When a Cl atom (bonded to Nb, and to Ir of the surface; one of 2 alike) of intact adsorbed NbCl5 on Ir(111) slab with a p(2×2) array of O adatoms in threefold fcc positions (¼ monolayer) (coverage 0.98 per nm²) is calculated with r2SCAN+rVV10 (remark: partly dissociated, with a bond stretched by over 18%; at best metastable, as a reacted form is lower; a bond of the surface opens), the interatomic distance between bonded Cl and Nb atoms is 2.64 Å, the adsorbate–substrate bond distance d(Cl–Ir) is 2.37 Å and the perpendicular height above the outermost heavy atom of the adsorbate-free substrate is 1.2 Å.